formula  space group  case  functional  result
Ra2In2O5  Ima2  interstitial H  r2SCAN with HSE06 band edges  trap level Et − Ev (+1/0) 1.87 eV; donor ionization energy (+1/0) 0.01 eV
zinc phosphide (Zn7P10)  Fdd2, no. 43  point defect Si_P, site 16b at 0.05 0.37 0.6  r2SCAN with HSE06 band edges  number of unpaired electrons in the +1 charge state 0.00; number of unpaired electrons in the 0 charge state 1; number of unpaired electrons in the -1 charge state 0.00